{"compound": "Ir2SbAsSe2", "space_group": "P2_1", "system": "ε_[001] = -2.25%, uniaxial", "method": "DFT (LDA)", "calculated band gap [eV]": 0.90}
{"compound": "Mo2InGaO6", "space_group": "Pm", "method": "DFT-PBEsol", "volume [Å³/atom]": 12.9}
{"compound": "V2BaAs2O11", "space_group": "R-3m", "method": "DFT-HSE06", "calculated smallest direct gap [eV]": 1.719}
{"compound": "Hf2V3Co", "space_group": "R-3m", "method": "DFT-PBEsol", "density of states within about 0.2 eV of the Fermi level [states/eV per atom]": 0.818, "shear modulus (Hill average) [GPa]": 62.86, "Young's modulus (Hill average) [GPa]": 168.7, "elastic constant C11 [GPa]": 248.9, "elastic constant C12 [GPa]": 123.9, "elastic constant C13 [GPa]": 150.7}
{"compound": "HfCdNa2Se2Te2", "space_group": "Fmm2", "method": "DFT-HSE06", "remark": "without LO-TO splitting", "highest zone-center phonon frequency [cm-1]": 227}
{"compound": "PbZr3Ba4O12", "space_group": "Im-3m", "system": "ε_[111] = +0.8%, uniaxial", "method": "DFT-HSE06", "lowest optical phonon at the zone centre (negative if imaginary) [cm⁻¹]": 51.14}
{"compound": "ScBrI2", "space_group": "C2/m", "system": "at 3 gigapascals", "method": "HSE06+D3", "calculated smallest direct gap [eV]": 2.070}
{"compound": "CsBrCl2", "space_group": "R-3m", "method": "PBE0", "volume [Å³/atom]": 35.1}
{"compound": "GaIn2Ag", "space_group": "Cm", "method": "PET-OMAD-S (machine-learned potential)", "bulk modulus [GPa]": 55}
{"compound": "IrScMgSi", "space_group": "F-43m", "method": "DFT-PBEsol", "lowest optical phonon at the zone centre (negative if imaginary) [cm⁻¹]": 151.1, "mean lattice thermal conductivity at 300 K [W/(m K)]": 3.783, "mean lattice thermal conductivity at 300 K with a single isotope of each element [W/(m K)]": 3.816}
{"compound": "AlCa2GeP", "space_group": "P2_1/m", "method": "DFT-r2SCAN", "remark": "doubtful: the gap is so narrow that the bands may be inverted", "mean electron effective mass [m_e]": 0.28}
{"compound": "Al2GaInP2Sb2", "space_group": "P2", "system": "biaxially strained by -1.2% in the (001) plane", "method": "DFT-r2SCAN", "lowest optical phonon at the zone centre (negative if imaginary) [cm⁻¹]": 60.06}
{"compound": "AuSr2N", "space_group": "R-3m", "method": "DFT-r2SCAN", "remark": "without LO-TO splitting", "highest zone-center phonon frequency [cm-1]": 365}
{"compound": "Cd4HgS2Se3", "space_group": "R3m", "method": "DFT-r2SCAN", "density [g/cm³]": 5.732, "mean distance to the nearest neighbour [Å]": 2.591, "lattice constant a [Å]": 4.272, "lattice constant c [Å]": 52.30, "mean distance from the Hg site to its 4 nearest neighbours [Å]": 2.613}
{"compound": "GaIn3As4", "space_group": "P2/m", "system": "at 3 GPa", "method": "DFT-PBEsol", "remark": "without LO-TO splitting", "highest zone-center phonon frequency [cm-1]": 204}
{"compound": "AlGa2P3", "space_group": "I-4m2", "system": "at 4.5 gigapascals", "method": "M08-HX", "calculated band gap [eV]": 3.96}
{"compound": "LiSe3S5", "space_group": "P1", "method": "rVV10", "volume [Å³/atom]": 23.1}
{"compound": "Li2CaO2", "space_group": "P-3m1", "method": "DFT-PBEsol", "lowest optical phonon at the zone centre (negative if imaginary) [cm⁻¹]": 250.8, "mean lattice thermal conductivity at 300 K [W/(m K)]": 9.295, "lattice thermal conductivity across the c axis at 300 K [W/(m K)]": 9.810, "lattice thermal conductivity along the c axis at 300 K [W/(m K)]": 8.265, "mean lattice thermal conductivity at 300 K with a single isotope of each element [W/(m K)]": 9.419}
{"compound": "SnZn2Mg3", "space_group": "P4/mmm", "method": "PET-MAD-S 1.6 (machine-learned potential)", "formation energy [eV/atom]": -0.08}
{"compound": "ScYN2", "space_group": "Pmmn", "method": "DFT-HSE06", "calculated smallest direct gap [eV]": 1.018}
{"compound": "WSi3C4", "space_group": "Amm2", "system": "biaxially strained by -4.5% in the (001) plane", "method": "DFT-PBEsol", "remark": "without LO-TO splitting", "highest zone-center phonon frequency [cm-1]": 865}
{"compound": "Sn2CdZnMg2O8", "space_group": "Imm2", "method": "DFT-PBEsol", "shear modulus (Hill average) [GPa]": 57.09, "Young's modulus (Hill average) [GPa]": 150.7, "Poisson's ratio (Hill average)": 0.320, "longitudinal speed of sound in a polycrystal [km/s]": 6.096, "transverse speed of sound in a polycrystal [km/s]": 3.138}
{"compound": "Ga4Ti2Lu", "space_group": "I4/mmm", "method": "vdW-DF2", "density of states within about 0.2 eV of the Fermi level [states/eV per atom]": 0.815}
{"compound": "AlTlZnSe3Te", "space_group": "P1", "system": "biaxially strained by -1% in the (001) plane", "method": "DFT-HSE06", "calculated band gap [eV]": 1.34}
{"compound": "GaSc2N3", "space_group": "P-3m1", "system": "+1% biaxial strain parallel to (0001), zero out-of-plane strain", "method": "PBE0-1/3", "calculated band gap [eV]": 3.21}
{"compound": "ordered Ba0.25Ca0.75Se", "space_group": "P4/mmm", "method": "PET-MAD-S 1.6 (machine-learned potential)", "bulk modulus [GPa]": 47}
{"compound": "L10 NiFe", "space_group": "P4/mmm", "system": "+1% biaxial strain in the (110) plane", "method": "DFT-PBEsol", "lowest optical phonon at the zone centre (negative if imaginary) [cm⁻¹]": 203.8}
{"compound": "PbSe2", "space_group": "I4/mcm", "system": "+1.5% biaxial strain parallel to (001), zero out-of-plane strain", "method": "DFT-PBEsol", "remark": "without LO-TO splitting", "highest zone-center phonon frequency [cm-1]": 254}
{"compound": "Ga3Al2N2As3", "space_group": "R3m", "method": "HSE12s", "calculated band gap [eV]": 0.00}
{"compound": "Zn2Ga2S5", "space_group": "P-3m1", "method": "HSE06+D3", "calculated smallest direct gap [eV]": 2.146}
{"compound": "Be2Ge2PBi3", "space_group": "C2", "method": "DFT-HSE06", "formation energy [eV/atom]": 0.11}
{"compound": "Ga3SeP2", "space_group": "Immm", "method": "DFT-PBEsol", "volume [Å³/atom]": 17.4}